Simulation summary

cubic PdAu(110) surface in Pm-3m, 9.1 Å thin film; EAM (force field); surface energy: 1.2 J m-2
orthorhombic AgAuS(100) surface in Cmcm, 4.5 Å thin film; WC (remark: doubtful: it includes the strain energy of another functional's geometry); surface energy: 0.4 J m-2
rhombohedral LiCuHBr(11-20) surface in R3m, 5.6 Å thin film; PET-OMat-S (machine-learned potential); surface energy: 0.1 J m-2
trigonal MgZnO<sub>2</sub>(11-20) surface in P3m1, 9.8 Å thin film; rigid-ion Morse (force field); surface energy: 1.3 J m-2
rhombohedral Hg<sub>2</sub>Zn<sub>3</sub>S<sub>5</sub>(11-20) surface in R3m, 7.8 Å thin film; DFT-LDA (remark: doubtful: it includes the strain energy of another functional's geometry); surface energy: 0.4 J m-2
tetragonal TiNbC<sub>2</sub>(110) surface in P4/mmm, 4.4 Å thin film; DFT (PBE) (remark: doubtful: it includes the strain energy of another functional's geometry); surface energy: 1.6 J m-2
monoclinic Mg<sub>3</sub>Zn<sub>2</sub>O<sub>5</sub>(100) surface in C2/m, 17.5 Å thin film; PBE+D3 (remark: doubtful: it includes the strain energy of another functional's geometry); surface energy: 2.8 J m-2
eta2-AlCu(100) surface, 10.9 Å thin film; DFT (PBE); surface energy: 1.5 J m-2
CuBiTeSe in Pmc21, (010) surface, 13.1 Å film; DFT (PBE); surface energy: 0.1 J m-2
tetragonal HfTaNbC<sub>3</sub>(110) surface in I4mm, 6.7 Å thin film; DFT (PBEsol); surface energy: 1.7 J m-2
CdZnTe2 in P3m1, (11-20) surface, 4.5 Å film; PET-OMAD-S+D3(BJ) (machine-learned potential); surface energy: 0.4 J m-2
orthorhombic WMo<sub>2</sub>(010) surface in Fmmm, 4.5 Å thin film; DFT (PBE); surface energy: 2.8 J m-2
orthorhombic LiBiSeTe(100) surface in Pmn2<sub>1</sub>, 4.4 Å thin film; DFT-LDA (remark: doubtful: it includes the strain energy of another functional's geometry); surface energy: 0.3 J m-2
half-Heusler MnPtSb(110) surface, 4.4 Å thin film; r2SCAN+rVV10 (remark: doubtful: it includes the strain energy of another functional's geometry); surface energy: 1.3 J m-2
hexagonal perovskite CsMgCl<sub>3</sub>(11-20) surface, 11.2 Å thin film; DFT (PBEsol) (remark: doubtful: it includes the strain energy of another functional's geometry); surface energy: 0.2 J m-2
θ-Al<sub>2</sub>Cu(100) surface in I4/mcm, 9.0 Å thin film; EAM (force field); surface energy: 1.3 J m-2
tetragonal LaNiBN(100) surface in P4/nmm, 5.6 Å thin film; DFT (PBE); surface energy: 1.5 J m-2
CdHg4S5 in Imm2, (100) surface, 4.2 Å film; DFT-LDA (remark: doubtful: it includes the strain energy of another functional's geometry); surface energy: 0.4 J m-2
orthorhombic ZrPtSi<sub>2</sub>(100) surface in Pmn2<sub>1</sub>, 8.1 Å thin film; WC (remark: doubtful: it includes the strain energy of another functional's geometry); surface energy: 1.4 J m-2
trigonal HgZnTe<sub>2</sub>(11-20) surface in P3m1, 4.5 Å thin film; DFT (PBE); surface energy: 0.1 J m-2
orthorhombic NbNi<sub>3</sub>(100) surface in Pmmn, 6.3 Å thin film; DFT-LDA (remark: doubtful: it includes the strain energy of another functional's geometry); surface energy: 2.6 J m-2
tetragonal CuO(101) surface in P4<sub>2</sub>/mmc, 15.1 Å thin film; DFT (PBEsol); surface energy: 0.7 J m-2
CrB in Cmcm, (001) surface, 4.4 Å film; DFT (PBE) (remark: doubtful); surface energy: 4.0 J m-2
C54 TiGe<sub>2</sub>(100) surface, 6.3 Å thin film; DFT-LDA (remark: doubtful: it includes the strain energy of another functional's geometry); surface energy: 1.9 J m-2